| compound | space group | case | measured | method | remark | result |
|---|---|---|---|---|---|---|
| (10-12)-oriented BaZrV₂O₈ surface | P-3m1 | O-terminated, with O beneath, from the bulk band edges | - | HSE06 | - | ionization energy 8.38 eV |
| BaAl₂Te₄ | P4/nbm | Ni replacing Al, site 2c at 0.75 0.25 0 | - | r²SCAN+rVV10 with HSE06 band edges | - | (+1/0) defect level above the top of the valence band 0.28 eV; (+1/0) defect level below the bottom of the conduction band 1.98 eV; (0/−1) defect level above the top of the valence band 1.05 eV; (0/−1) defect level below the bottom of the conduction band 1.20 eV |
| (010)-oriented Sr₆Te₃SeS₂ surface | C2/m | Sr₂TeS-terminated, with Sr₂TeSe beneath | - | r²SCAN+rVV10 | - | outward relaxation of surface Te atoms relative to the slab center 0.28 Å; outward relaxation of surface S atoms relative to the slab center -0.25 Å; outward relaxation of surface Sr atoms relative to the slab center -0.17 Å |
| (001)-oriented Cu₂Ga₂SeS₃ surface | C2 | Cu-terminated, with Se beneath, from the bulk band edges | - | r2SCAN | - | electron affinity (EA) 4.00 eV |
| monoclinic HfO2 | P21/c | Ba on Hf's site next to Zr on Hf's site | - | PBE0 | the host may rearrange around Ba_Hf–Zr_Hf(0); the host may rearrange around Ba_Hf(0) | Eb (> 0 is attractive) for Ba_{Hf}⁰ + Zr_{Hf}⁰ -> (Ba_{Hf}–Zr_{Hf})⁰ 0.04 eV |
| wurtzite CuI | P63mc | (10-10) surface, ending in CuI over CuI, from the bulk band edges | CuI (F-43m): ionisation energy = 6 eV (photoemission threshold) | HSE06 | - | ionization energy 5.56 eV |
| (100)-oriented FeNbO₄ surface | C2/m | O-terminated, with Nb beneath, from the bulk band edges | - | r²SCAN+U | - | ionization energy 9.48 eV |
| LaV₂O₆(IO₃) | Pbcm | vacant O site, site 4d at 0.48 1.0 0.25 | - | r²SCAN with HSE06 band edges | - | number of singly occupied orbitals in the +2 charge state 0.00; number of singly occupied orbitals in the +1 charge state 1; number of singly occupied orbitals in the 0 charge state 0.00; number of singly occupied orbitals in the -1 charge state 1 |
| Cd2ZnSe3 | Imm2 | Fe on Zn's site, in the growth that favours it most | - | r²SCAN+rVV10 with HSE06 band edges | - | formation energy at the VBM for charge state +1 -0.39 eV; formation energy at the VBM for charge state 0 0.36 eV; formation energy at the VBM for charge state -1 2.63 eV |
| cubic Na₂S | - | vacant Na site | - | r²SCAN with HSE06 band edges | further charges may be stable | PL band width W(300 K) for electron capture by the 0 state 0.44 eV |
| (10-14)-oriented Ba₄CaS₅ surface | R-3m | terminated by a half layer of CaS, with Ba beneath, from the bulk band edges | - | HSE06 | - | electron affinity (EA) 1.94 eV |
| BeZnSn₂As₄ | I-4 | interstitial H atom | - | r²SCAN with HSE06 band edges | - | zero-phonon line (ZPL) for electron capture at q = 0 0.72 eV; relaxation energy for electron capture in charge state 0 0.31 eV; mean phonon energy ħω for electron capture at q = 0 86 meV; configuration-coordinate crossing-point barrier for electron capture by the 0 charge state 0.13 eV; PL band maximum ħω_max for radiative capture of a CBM electron in charge state 0 0.41 eV; PL band width W(300 K) for electron capture by the 0 state 0.40 eV |